Calculated properties

Q: What does mBEEF give for tetragonal cerium dicarbide (CeC2) in I4/mmm, no. 139?
A: The electronic DOS in a window of about ±0.2 eV centered on the Fermi energy is 1.628 states/eV per atom and the mean magnitude of the group velocity on the Fermi surface is 1.501 10⁵ m/s.

Q: What does HSE06 hybrid DFT give for Nb3CoAl3Ga2 in P-62m?
A: The electronic DOS in a window of about ±0.2 eV centered on the Fermi energy is 0.331 states/eV per atom, the spin polarization near the Fermi level is -5.92 % and the largest on-site spin moment is 1.439 Bohr magnetons.

Q: What does DFT-LDA give for tetragonal Au2GaY3 in P4/mmm, no. 123 (-0.75% [100] uniaxial strain)?
A: The electronic DOS in a window of about ±0.2 eV centered on the Fermi energy is 0.599 states/eV per atom, the energy relative to the unstrained structure is 0.305 meV per atom and the uniaxial stress (tension positive) is -0.622 GPa.

Task: estimate the DFT-LDA result for PdZn3 in I4/mmm.
Answer: electronic DOS in a window of about ±0.2 eV centered on the Fermi energy 0.212 states/eV per atom, mean magnitude of the group velocity on the Fermi surface 10.42 10⁵ m/s, free-carrier plasma energy averaged over all directions 7.385 eV, Drude plasma frequency for light polarized in the basal plane 8.062 eV, ω_p ∥ c 5.796 eV and product of resistivity and electron mean free path, averaged over directions 10.27 10⁻¹⁶ Ω m²

Q: What does optPBE-vdW give for trigonal C2P2Ta3Ti in P3m1, no. 156?
A: The electronic DOS in a window of about ±0.2 eV centered on the Fermi energy is 0.275 states/eV per atom.

Q: What does r2SCAN meta-GGA give for ScNbMoGa in P4mm?
A: The electronic DOS in a window of about ±0.2 eV centered on the Fermi energy is 0.650 states/eV per atom and the mean magnitude of the group velocity on the Fermi surface is 3.361 10⁵ m/s.

Q: What does DFT (PBEsol) give for Hf2In2N in R-3m?
A: The electronic DOS in a window of about ±0.2 eV centered on the Fermi energy is 0.376 states/eV per atom.

Q: What does DFT (PBEsol) give for MgNb2Ni3 in P4/mmm (+1.6% biaxial strain in the (001) plane, other dimensions held)?
A: The electronic DOS in a window of about ±0.2 eV centered on the Fermi energy is 0.761 states/eV per atom, the energy relative to the unstrained structure is 7.605 meV per atom and the avg. in-plane stress (+ = tension) is 5.146 GPa.

Q: What does HSE06 hybrid DFT give for orthorhombic CoGeNiSi in Pmn21, no. 31 (remark: doubtful)?
A: The electronic DOS in a window of about ±0.2 eV centered on the Fermi energy is 0.166 states/eV per atom.

Q: What does N12-SX give for MoCu3 in P4/mmm?
A: The electronic DOS in a window of about ±0.2 eV centered on the Fermi energy is 0.371 states/eV per atom and the mean magnitude of the group velocity on the Fermi surface is 7.004 10⁵ m/s.

Task: estimate the OFR2 result for MoTeS4 in P2/m (+3% biaxial strain in the (100) plane, other dimensions held).
Answer: electronic DOS in a window of about ±0.2 eV centered on the Fermi energy 0.226 states/eV per atom, spin polarization near the Fermi level 99.24 % and largest on-site spin moment 1.821 Bohr magnetons

Task: estimate the MN12-SX result for hexagonal Al2In3Ta3 in P-62m, no. 189.
Answer: electronic DOS in a window of about ±0.2 eV centered on the Fermi energy 0.320 states/eV per atom

Task: estimate the rev-vdW-DF2 result for tetragonal N3Sn2Y in I4/mmm, no. 139.
Answer: electronic DOS in a window of about ±0.2 eV centered on the Fermi energy 0.290 states/eV per atom

Q: What does MS1 give for hexagonal PdPrSn in P-62m, no. 189?
A: The electronic DOS in a window of about ±0.2 eV centered on the Fermi energy is 1.036 states/eV per atom, the spin polarization near the Fermi level is 75.32 % and the largest on-site spin moment is 2.031 Bohr magnetons.

Q: What does r2SCAN meta-GGA give for tetragonal Ga2LaPdZn in I-4m2, no. 119?
A: The electronic DOS in a window of about ±0.2 eV centered on the Fermi energy is 0.605 states/eV per atom, the free-carrier plasma energy averaged over all directions is 5.043 eV, the Drude plasma frequency for light polarized in the basal plane is 4.829 eV, the ω_p ∥ c is 5.447 eV, the product of resistivity and electron mean free path, averaged over directions is 12.31 10⁻¹⁶ Ω m² and the ρλ figure of merit for basal-plane transport is 13.21 10⁻¹⁶ Ω m².

Task: estimate the MS2 result for CaPdAs in P-6m2.
Answer: electronic DOS in a window of about ±0.2 eV centered on the Fermi energy 0.441 states/eV per atom and mean magnitude of the group velocity on the Fermi surface 6.424 10⁵ m/s

Q: What does WC give for trigonal MoV5 in P-3m1, no. 164 ((0001) plane strained biaxially by +2.4%, remaining dimensions unchanged)?
A: The electronic DOS in a window of about ±0.2 eV centered on the Fermi energy is 1.513 states/eV per atom.

Q: What does HSEsol give for monoclinic S3SeSnTi in Pm, no. 6 (under 8 GPa)?
A: The electronic DOS in a window of about ±0.2 eV centered on the Fermi energy is 0.122 states/eV per atom.

Q: What does HSEsol give for AlCu in P6/mmm (-1.2% uniaxial strain along [1-100])?
A: The electronic DOS in a window of about ±0.2 eV centered on the Fermi energy is 0.248 states/eV per atom, the energy relative to the unstrained structure is 0.394 meV per atom and the uniaxial stress (tension positive) is -1.459 GPa.

Q: What does vdW-DF3-opt2 give for Au3Cu in I4/mmm (+2.4% biaxial strain in the (100) plane)?
A: The electronic DOS in a window of about ±0.2 eV centered on the Fermi energy is 0.271 states/eV per atom, the mean magnitude of the group velocity on the Fermi surface is 11.38 10⁵ m/s, the energy relative to the unstrained structure is 0.955 meV per atom and the avg. in-plane stress (+ = tension) is 0.490 GPa.

Q: What does r2SCAN meta-GGA give for tetragonal Pt3Ti in I4/mmm, no. 139?
A: The electronic DOS in a window of about ±0.2 eV centered on the Fermi energy is 0.538 states/eV per atom and the mean magnitude of the group velocity on the Fermi surface is 3.654 10⁵ m/s.

Q: What does v2-sregTM give for α-tin monoxide in P4/nmm, no. 129?
A: The electronic DOS in a window of about ±0.2 eV centered on the Fermi energy is 0.041 states/eV per atom.

Task: estimate the r2SCAN meta-GGA result for trigonal CGaHfMo in P-3m1, no. 164.
Answer: electronic DOS in a window of about ±0.2 eV centered on the Fermi energy 0.306 states/eV per atom

Q: What does r2SCAN meta-GGA give for C40 vanadium disilicide in P6222, no. 180 ((11-20) plane strained biaxially by +2%, remaining dimensions unchanged)?
A: The electronic DOS in a window of about ±0.2 eV centered on the Fermi energy is 0.572 states/eV per atom, the energy relative to the unstrained structure is 15.27 meV per atom and the avg. in-plane stress (+ = tension) is 9.249 GPa.